Simulation summary

Within r²SCAN, a two-dimensional (2D) nanosheet of 1T'-molybdenum(IV) telluride (layer count 3) is found to have a density of states within about 0.2 eV of the Fermi energy of 0.261 states/eV per atom. HfTiSi₂ in P2₁/m was studied in AM05, where its density of states within about 0.2 eV of the Fermi energy equals 0.276 states/eV per atom. Within PBE, MnFeTe₂(11-20) in P-3m1 (d_slab = 8.3 Å) (remark: doubtful) is found to have a density of states within about 0.2 eV of the Fermi energy of 1.000 states/eV per atom and a spin polarization around the Fermi energy of -29.40 %. The (10-10) surface of NaHg2 in P6/mmm (9.0 Å film) was studied in PW91, where its density of states within about 0.2 eV of the Fermi energy equals 0.354 states/eV per atom. Within RPBE, Hf₂TaNbC₄ in P4/mmm is found to have a density of states within about 0.2 eV of the Fermi energy of 0.276 states/eV per atom. TiSnSe₄ in P2/m was studied in LDA, where its density of states within about 0.2 eV of the Fermi energy equals 0.312 states/eV per atom. Within PBEsol, HfVSe₄ in C2/m is found to have a density of states within about 0.2 eV of the Fermi energy of 0.519 states/eV per atom, a spin polarization around the Fermi energy of 68.09 % and a largest local spin magnetic moment μ_spin of 1.125 Bohr magnetons. AuAg6 in R-3 was studied in PBEsol, where its density of states within about 0.2 eV of the Fermi energy equals 0.256 states/eV per atom. Within r²SCAN, Fe₂CoPt in Cmcm is found to have a density of states within about 0.2 eV of the Fermi energy of 0.618 states/eV per atom, a spin polarization around the Fermi energy of -59.40 % and a largest local spin magnetic moment μ_spin of 3.013 Bohr magnetons. WAl₂ in Cmmm was studied in LDA, where its density of states within about 0.2 eV of the Fermi energy equals 0.576 states/eV per atom. Within vdW-DF, the (11-20) surface of Ti2CN in R-3m (4.5 Å film) is found to have a density of states within about 0.2 eV of the Fermi energy of 0.440 states/eV per atom. The (100) surface of MgAl2 in Cmcm (6.2 Å film) was studied in PBE (remark: doubtful), where its density of states within about 0.2 eV of the Fermi energy equals 0.537 states/eV per atom. Within LDA, Mn₃Ir in P6₃/mmc is found to have a density of states within about 0.2 eV of the Fermi energy of 1.058 states/eV per atom. MgSc₂Ga₂ in P4/mbm was studied in revPBE (remark: doubtful), where its density of states within about 0.2 eV of the Fermi energy equals 0.678 states/eV per atom. A (0001)-oriented slab of Mg₃Au (~13 Å thick) was studied in PBEsol, where its density of states within about 0.2 eV of the Fermi energy equals 0.339 states/eV per atom. Within PBEsol, the (100) surface of Hf4TiC5 in C2/m (9.3 Å film) is found to have a density of states within about 0.2 eV of the Fermi energy of 0.500 states/eV per atom. Within PBEsol, Ti₂ZrCN₂(110) in I4mm (d_slab = 4.4 Å) is found to have a density of states within about 0.2 eV of the Fermi energy of 0.459 states/eV per atom. The (110) surface of MgAgSb in F-43m (4.6 Å film) was studied in PBEsol, where its density of states within about 0.2 eV of the Fermi energy equals 0.106 states/eV per atom. Within LDA, a two-dimensional (2D) nanosheet of ZrPtSe₂Te₂ in Pm (layer count 2) is found to have a density of states within about 0.2 eV of the Fermi energy of 0.189 states/eV per atom. L12 MnNi₃ in Pm-3m was studied in RPBE, where its density of states within about 0.2 eV of the Fermi energy equals 0.931 states/eV per atom, its spin polarization around the Fermi energy equals -4.09 % and its largest local spin magnetic moment μ_spin equals 3.212 Bohr magnetons. Experiment gives it an ordered moment of 3.2 μB (for Mn, ordered alloy). Within PBEsol, the (10-10) surface of MoNbAs2 in P-3m1 (14.4 Å film) is found to have a density of states within about 0.2 eV of the Fermi energy of 0.530 states/eV per atom. hcp strontium(10-10) in P6₃/mmc (d_slab = 7.2 Å) was studied in PBEsol, where its density of states within about 0.2 eV of the Fermi energy equals 1.401 states/eV per atom. Within PBEsol, SrRu₂As₂ in I4/mmm is found to have a density of states within about 0.2 eV of the Fermi energy of 0.348 states/eV per atom. Within RPBE, Ti₂CoAl₃(110) in P4mm (d_slab = 8.2 Å) is found to have a density of states within about 0.2 eV of the Fermi energy of 0.889 states/eV per atom.